Pca2_1 Hf0.5Zr0.5O2 (001) slab in vacuum (6 cation layers), polar axis c, Hf and Zr in alternate planes, 1×2 cell, with 2 × (OH⁻ added on the positive face and H⁺ added on the negative face), doped with 2 In for Hf and 1 O vacancy per 53 Å² cell, dopants in the outermost cation layer at the polarization's negative face; r2SCAN+rVV10 (remark: not checked against measurements; includes a lasting rearrangement of the host; sensitive to the arrangement of H); change on doping in the vacuum-level step (polarization's positive face minus polarization's negative face) -0.04 eV
a free-standing (001) film of 6 cation layers cut from polar orthorhombic (Pca21) ZrO2, polar axis c, 1×2 cell, with 2 × (OH⁻ added on the positive face and H⁺ added on the negative face), doped with 1 N for O and 1 F for O per 53 Å² cell, dopants in the middle layers; r2SCAN on r2SCAN+rVV10 geometries (remark: not checked against measurements; sensitive to the arrangement of H; its sign can depend on which middle layer the dopants took); change on doping in the vacuum-level step (polarization's positive face minus polarization's negative face) -0.13 eV
m-Hf0.5Zr0.5O2 (001) slab in vacuum (P21/c, 6 cation layers), Hf and Zr in alternate planes, 2×1 cell, bare, doped with 2 Lu for Hf and 1 O vacancy per 53 Å² cell, dopants in the middle layers; r2SCAN on r2SCAN+rVV10 geometries (remark: not checked against measurements; its sign can depend on which middle layer the dopants took); change on doping in the vacuum-level step (face with the higher vacuum level before doping minus face with the lower vacuum level before doping) 0.16 eV
m-Hf0.5Zr0.5O2 (001) slab in vacuum (P21/c, 6 cation layers), Hf and Zr in alternate planes, 2×1 cell, bare, doped with 2 Dy for Hf and 1 O vacancy per 53 Å² cell, dopants in the middle layers; PBEsol on r2SCAN+rVV10 geometries (remark: not checked against measurements; its sign can depend on which middle layer the dopants took); change on doping in the vacuum-level step (face with the higher vacuum level before doping minus face with the lower vacuum level before doping) -0.56 eV
a free-standing (0001) film of 7 cation layers cut from wurtzite (P63mc) GaN, 2×2 cell, with 3 × (OH⁻ added on the positive face and H⁺ added on the negative face), doped with 1 In for Ga per 35 Å² cell, dopants in the outermost cation layer at the polarization's negative face; r2SCAN+rVV10 (remark: not checked against measurements; sensitive to the arrangement of H); change on doping in the vacuum-level step (polarization's positive face minus polarization's negative face) 0.03 eV
a free-standing (001) film of 6 cation layers cut from polar orthorhombic (Pca21) Hf0.5Zr0.5O2, polar axis c, Hf and Zr in alternate planes, 1×2 cell, with 2 × (OH⁻ added on the positive face and H⁺ added on the negative face), doped with 1 Ta for Hf and 1 N for O per 53 Å² cell, dopants in the middle layers; r2SCAN on r2SCAN+rVV10 geometries (remark: not checked against measurements; sensitive to the arrangement of H; its sign can depend on which middle layer the dopants took); change on doping in the vacuum-level step (polarization's positive face minus polarization's negative face) -0.06 eV
a free-standing (001) film of 6 cation layers cut from polar orthorhombic (Pca21) ZrO2, polar axis c, 1×2 cell, with 2 × (OH⁻ added on the positive face and H⁺ added on the negative face), doped with 2 Gd for Zr and 1 O vacancy per 53 Å² cell, dopants in the outermost cation layer at the polarization's positive face; PBEsol on r2SCAN+rVV10 geometries (remark: not checked against measurements; includes a lasting rearrangement of the host; sensitive to the arrangement of H); change on doping in the vacuum-level step (polarization's positive face minus polarization's negative face) 0.07 eV
Pca2_1 ZrO2 (001) slab in vacuum (6 cation layers), polar axis c, 1×2 cell, with 2 × (OH⁻ added on the positive face and H⁺ added on the negative face), doped with 2 Dy for Zr and 1 O vacancy per 53 Å² cell, dopants in the outermost cation layer at the polarization's positive face; r2SCAN+rVV10 (remark: not checked against measurements; includes a lasting rearrangement of the host; sensitive to the arrangement of H); change on doping in the vacuum-level step (polarization's positive face minus polarization's negative face) 0.25 eV